Simulation summary

Task: estimate the r²SCAN+rVV10 result for triclinic C8H6BrCl3O (P-1, triclinic).
Answer: C 2p electron count per atom (filled states) 2.6, occupied C 2p band center relative to the valence band maximum -5.08 eV, H 1s electron count per atom (filled states) 0.7, occupied H 1s band center relative to the valence band maximum -5.59 eV, O 2p electron count per atom (filled states) 4.3 and occupied O 2p band center relative to the valence band maximum -4.19 eV

Q: What does r2SCAN meta-GGA give for rhombohedral La2Pd6B (R-3m, rhombohedral)?
A: The B 2p electron count per atom (filled states) is 2.5 and the barycentre of the filled part of the B 2p band referenced to the Fermi energy is -4.16 eV.

Q: What does r2SCAN meta-GGA give for monoclinic Mo2Mn4Al3C3 (C2/c, monoclinic)?
A: The C 2p electron count per atom (filled states) is 3.3 and the barycentre of the filled part of the C 2p band referenced to the Fermi energy is -5.16 eV.

Q: What does r2SCAN meta-GGA give for Pt3Cu2 (R-3m)?
A: The Pt 5d electron count per atom (filled states) is 9.0, the barycentre of the filled part of the Pt 5d band referenced to the Fermi energy is -3.35 eV, the Cu 3d electron count per atom (filled states) is 9.8 and the barycentre of the filled part of the Cu 3d band referenced to the Fermi energy is -2.25 eV.

Q: What does r2SCAN meta-GGA give for La2ScCrS6 (P21/c)?
A: The S 3p electron count per atom (filled states) is 4.7 and the occupied S 3p band center relative to the valence band maximum is -2.24 eV.

Task: estimate the r2SCAN meta-GGA result for orthorhombic VMnFe14 (Cmmm, orthorhombic).
Answer: V 3d electron count per atom (filled states) 3.9, barycentre of the filled part of the V 3d band referenced to the Fermi energy -2.48 eV, Mn 3d electron count per atom (filled states) 5.8, barycentre of the filled part of the Mn 3d band referenced to the Fermi energy -2.02 eV, Fe 3d electron count per atom (filled states) 6.8 and barycentre of the filled part of the Fe 3d band referenced to the Fermi energy -2.37 eV

Task: estimate the r2SCAN meta-GGA result for Mg6AuBi2 (P-62m).
Answer: Au 5d electron count per atom (filled states) 9.8, barycentre of the filled part of the Au 5d band referenced to the Fermi energy -5.26 eV, Bi 6s electron count per atom (filled states) 1.9, barycentre of the filled part of the Bi 6s band referenced to the Fermi energy -11.17 eV, Bi 6p electron count per atom (filled states) 4.9 and barycentre of the filled part of the Bi 6p band referenced to the Fermi energy -2.66 eV

Q: What does r2SCAN meta-GGA give for cubic LaScMgIn (F-43m, cubic)?
A: The La 5d electron count per atom (filled states) is 2.8, the barycentre of the filled part of the La 5d band referenced to the Fermi energy is -1.68 eV, the La 4f electron count per atom (filled states) is 0.1, the barycentre of the filled part of the La 4f band referenced to the Fermi energy is -0.87 eV, the Sc 3d electron count per atom (filled states) is 1.7 and the barycentre of the filled part of the Sc 3d band referenced to the Fermi energy is -1.02 eV.

Task: estimate the r2SCAN meta-GGA result for tetragonal BaMg2Si2 (P4/nmm, tetragonal).
Answer: Ba 5p electron count per atom (filled states) 6.0, barycentre of the filled part of the Ba 5p band referenced to the Fermi energy -13.68 eV, Si 3p electron count per atom (filled states) 4.0 and barycentre of the filled part of the Si 3p band referenced to the Fermi energy -2.14 eV

Task: estimate the r2SCAN meta-GGA result for monoclinic PbAl2SiO6 (C2/c, monoclinic).
Answer: Pb 6s electron count per atom (filled states) 1.9, occupied Pb 6s band center relative to the valence band maximum -4.99 eV, Pb 6p electron count per atom (filled states) 0.8, occupied Pb 6p band center relative to the valence band maximum -2.57 eV, Al 3p electron count per atom (filled states) 0.7 and occupied Al 3p band center relative to the valence band maximum -3.57 eV

Q: What does r2SCAN meta-GGA give for gamma-CuMoO4?
A: The Cu 3d electron count per atom (filled states) is 9.2, the occupied Cu 3d band center relative to the valence band maximum is -1.90 eV, the Mo 4d electron count per atom (filled states) is 3.4, the occupied Mo 4d band center relative to the valence band maximum is -5.05 eV, the O 2p electron count per atom (filled states) is 4.8 and the occupied O 2p band center relative to the valence band maximum is -3.56 eV.

Task: estimate the r²SCAN+rVV10 result for orthorhombic La3SiN (Pnma, orthorhombic).
Answer: N 2p electron count per atom (filled states) 3.9 and barycentre of the filled part of the N 2p band referenced to the Fermi energy -3.16 eV